formula; space group; functional; near-Fermi-level density of states (DOS, window half-width ≈ 0.4 eV) [states/eV per atom]
NbSnTeS2Se; Cm, no. 8; DFT-LDA; 0.415